| Crystal | Symmetry | Theory | Bulk modulus [GPa] |
|---|---|---|---|
| FeYb2H6 | Fm-3m | PET-OMat-S (machine-learned potential) | 97 |